Compound & Method & W_sep [J/m2] & Smallest cross-interface atomic separation [Å] & Interface dipole barrier [eV] \\
\hline
rock-salt MgO (100)/orthorhombic Ba2PdF6 (100) interface & r2SCAN+rVV10 & 0.862 & 1.99 & -0.0699 \\